Simulation summary

Within r2SCAN meta-GGA, Cd₂SiGeN₄ (I4̄, No. 82) ((3,3) superlattice) is found to have a conduction-band effective mass of 0.22 mₑ.

Within WC, CaSrNa₂Sb₂ (P4̄m2, No. 115) ((1,1) superlattice) (remark: doubtful) is found to have a conduction-band effective mass of 0.62 mₑ.

CdMgRbCsSb₂ (Pm, No. 6) ((2,2) superlattice) was studied in EV93, where its conduction-band effective mass equals 0.24 mₑ.

Within r2SCAN meta-GGA, SnPb₃Se₂S₂ (Pmm2, No. 25) ((1,1) superlattice) (remark: doubtful) is found to have a conduction-band effective mass of 0.28 mₑ.

Within HLE17, Ga₂ZnSe₄ (P4̄2m, No. 111) is found to have a conduction-band effective mass of 0.19 mₑ.

hübnerite (WMnO₄) was studied in r2SCAN meta-GGA (remark: not the ground state; doubtful), where its conduction-band effective mass equals 2.48 mₑ.

BiPbSnSbO₄Cl₂ (Amm2, No. 38) ((1,1) superlattice) was studied in r2SCAN meta-GGA, where its conduction-band effective mass equals 0.44 mₑ.

Within HSE06 hybrid DFT, GaAlSc₂N₄ (Pm, No. 6) ((1,1) superlattice) is found to have a conduction-band effective mass of 0.33 mₑ.

SiGeSe2S2 (P21) (2 + 2 superlattice) was studied in vdW-DF-C09, where its conduction-band effective mass equals 1.13 mₑ.

Nb₂InScO₈ (P2₁, No. 4) ((2,2) superlattice) was studied in r2SCAN meta-GGA (remark: doubtful), where its conduction-band effective mass equals 1.58 mₑ.

Within r2SCAN meta-GGA, CdAgNaS₂ (P3m1, No. 156) is found to have a conduction-band effective mass of 0.15 mₑ.

Ta₂LiNaO₆ (R3, No. 146) ((1,1) superlattice) was studied in HSE06 hybrid DFT, where its conduction-band effective mass equals 0.86 mₑ.